Compound & Symmetry & Functional & Volume per atom [Å3/atom] \\
\hline
AgAlSiSe4 & #82 & r²SCAN & 25.5 \\
CsZr2Cl9 & #13 & r²SCAN+rVV10 & 28.6 \\
Ba2Sb2O7 & P-1 & r²SCAN & 17.2 \\
Y7Cu3Te12 & #1 & r²SCAN & 31.3 \\
KNa2BN2 & #139 & r²SCAN & 15.2 \\
Ti2VO5 & #15 & r²SCAN+U & 10.7 \\
LaMoO4 & #88 & HSE06 & 14.2 \\
Sc8OsIn23 & #123 & r²SCAN & 22.0 \\
Pb2B2O5 & #1 & r²SCAN & 13.5 \\
Cu2BeGeS4 & I-42m & HSE06 & 17.3 \\
GaAlO3 & R32 & r²SCAN+rVV10 & 9.0 \\
Ba6Ag5 & #71 & revTPSS & 35.7 \\